| Formula | Symmetry | Functional | Result |
|---|---|---|---|
| BaP3 | #12 | r²SCAN shifted to the HSE06 gap | refractive index at long wavelengths 3.03; electronic permittivity 9.21; refractive index at 589 nm 3.62; birefringence at long wavelengths 0.352; birefringence at 589 nm 0.490; onset of direct absorption at 1 per μm 1.62 eV |
| PbTaNbO6 | #163 | r²SCAN shifted to the HSE06 gap | refractive index at long wavelengths 2.18; electronic permittivity 4.77; refractive index at 589 nm 2.26; birefringence at long wavelengths 0.055; birefringence at 589 nm 0.053; Abbe number 23 |
| V3BrCl7 | #8 | r²SCAN+U+rVV10 shifted to the HSE06 gap | refractive index at long wavelengths 2.44; electronic permittivity 5.94; refractive index at 589 nm 1.77; birefringence at long wavelengths 0.806; birefringence at 589 nm 0.434; onset of direct absorption at 1 per μm 1.09 eV |
| Sr2Ca3As4 | #14 | r²SCAN+rVV10 shifted to the HSE06 gap | refractive index at long wavelengths 2.93; electronic permittivity 8.57; refractive index at 589 nm 3.19; birefringence at long wavelengths 0.114; birefringence at 589 nm 0.175; onset of direct absorption at 1 per μm 1.27 eV |